Computed values

crystal & space group & method & remark & ΔE_mix vs. I4mm WMo2Co2 and I4mm WMo2Ru2 [meV atom⁻¹] \\
\hline
WMo2CoRu & Fmm2, No. 42 & PBEsol & doubtful: the cell and its end members may not have kept one structure & -23.94 \\